Ta$_6$SbAs$_8$P$_3$ (space group Cm, monoclinic), far pair / HSE06 hybrid DFT / near-Fermi-level density of states (DOS, window half-width ≈ 0.4 eV): 0.094 states/eV per atom
VH$_4$O$_2$ICl (space group Cm, monoclinic) / GGA-PBEsol (remark: not the ground state) / largest normal-mode wavenumber at the simulation cell's Brillouin-zone center: 3518 cm-1 / largest atomic spin magnetic moment: 2.602 Bohr magnetons